Calculated properties

crystal, symmetry, case, method, remark, result
(101) surface of α-cristobalite SiO2 with 4.9 Q³ silanols/nm², -, "band of the symmetric C-H stretch of CH3 bonded to In (2 modes per cell) at the reacting site after the step O-SiMe3* + InMe3 → O-InMe2* + SiMe4 (earlier: SiMe3(NMe2) binds at O-H and loses NMe2 as HNMe2), simulation cell of 1.6 nm²", DFT (PBEsol), not checked against measurements; another conformer than in r2SCAN+rVV10; the product may have lower forms, absolute IR intensity A per cell (E-field perpendicular to the surface) 6.7 km/mol
the reaction 3 HfCpCl3(g) + 5 NH3(g) → Hf3N4(s) + 3 CpH(g) + 3/2 H2(g) + 1/2 N2(g) + 9 HCl(g), -, -, r2SCAN+rVV10//rev-vdW-DF2, "this method missed its lab check, putting depositions too far uphill", reaction energy without zero-point or thermal corrections 9.70 eV; reaction free energy at 200 °C with each gas at 1 bar 5.07 eV; reaction free energy at 300 °C with each gas at 1 bar 4.40 eV; reaction free energy at 400 °C with each gas at 1 bar 3.73 eV
tetragonal ZrAl3, "I4/mmm, no. 139", "freestanding 1.94-nm-thick (001)-oriented thin film, D0₂₃-type film of 13 atomic planes, Al termination on both sides, surface cut 2.14 Å above the first Al/Zr plane beneath, T = 300 K, I ∥ [010]", RPBE on rescaled r2SCAN geometries, not checked against measurements, ballistic Landauer conductance per unit width at μ − E_F = -0.2 eV 9.94 G₀/nm; ballistic Landauer conductance per unit width at μ − E_F = -0.1 eV 11.6 G₀/nm; ballistic Landauer conductance per unit width at μ − E_F = +0.1 eV 13.5 G₀/nm; ballistic Landauer conductance per unit width at μ − E_F = +0.2 eV 13.6 G₀/nm
wurtzite GaN, "P6_3mc, no. 186", "K substitutional on Ga, charge +1, spin 3/2, about Cs symmetry, nucleus: Ga with 4 N at 1.93 to 1.95 Å, 1.95 Å from the atom with the most spin, mean of 2 alike", hybrid DFT (HSE06), a state with opposed spins is lower; the ground state is unsure; the isotropic part lacks core polarization, isotropic hf interaction constant a of ⁶⁹Ga -29.9 MHz; ⁶⁹Ga anisotropic hyperfine parameter b (A∥ = a + 2b) 0.43 MHz
amorphous Ga2O3, -, "O atom (bonded to 3 Ga; 3.28 Å from the defect) at an O vacancy (charge 0; the missing O was bonded to 3 Ga; nearest metals Ga at 1.4 Å, Ga at 1.8 Å, Ga at 2.2 Å, Ga at 2.8 Å and Ga at 3.0 Å)", HSE06 on r2SCAN geometries, such values missed their lab check; a learned potential made the glass, electric quadrupole coupling constant C_Q of the O-17 nucleus 5.76 MHz
amorphous InGaZnO4 with 6.9 OH per nm², -, "In atom (bonded to 3 N, and to O of the surface) of intact adsorbed In(NMe2)3, coverage 0.86 per nm²", PBEsol ΔSCF on r2SCAN+rVV10 geometries, "not checked against measurements; one small patch, and a learned potential made the glass; the surface is metastable, as it has a lower form", core-level In 3d5/2 binding-energy shift (relative to In bonded to 3 N in gaseous In(NMe2)3) -0.09 eV
wurtzite ZnO, P63mc, "Ni on Zn's site, net spin 3 μB at charge +1 and 2 μB at charge 0", DFT (r2SCAN), such energies were too low in their lab check, E_abs for hole photoemission to the valence band from q = +1 (vertical) 1.23 eV
hexagonal AlTi2N, "P6_3/mmc, no. 194", Os at an interstitial site, PBEsol on r2SCAN geometries, not checked against measurements, E_sol(Os) vs. bulk Os 2.13 eV
the gas-phase dissociative ionization e⁻ + FeCpMe(CO)2 → FeMe(CO)2 + Cp⁺ + 2 e⁻, -, -, ωB97M-V//ωB97X-D3(BJ), not checked against measurements; the double hybrid and the other functionals disagree; a ground state's spin is unsure, 0 K thermochemical threshold energy 11.75 eV
a regular Si-Si bond with added O near the interface of SiO2 on relaxed Si0.25Ge0.75(001), -, 0.7 Å into the Si0.25Ge0.75 from interface 2, hybrid DFT (HSE06), one site in one model; its rebonding leaves an atom further out short of a bond, "integrated spin density in charge state -2 0.00 μ_B; d_min of the O atom (bond to Si, q = -2) 1.635 Å; atomic charge of O in the intrinsic atomic orbital basis, charge state -2 -0.90 e"
monoclinic BiSbTe3, "P2/m, no. 10", "Nb substitutional on Bi, atomically ordered alloy", G0W0 from r2SCAN + r2SCAN+rVV10 relaxation energies, "an unsure finite-size correction; spin-orbit coupling matters here, and is left out; less sure for a partly filled d or f shell; a charge may not be stable; not converged with the cell's size; not checked against measurements", E(+/2+) - E_VBM 0.32 eV
sinoite (Si2N2O), -, "Cr substitutional on Si, overall spin moment 2 μB when the defect charge is 0, 3 μB when it is -1", DFT (r2SCAN), this method missed its lab check, E(-/0) - E_VBM 2.99 eV; E_CBM - E(-/0) 2.64 eV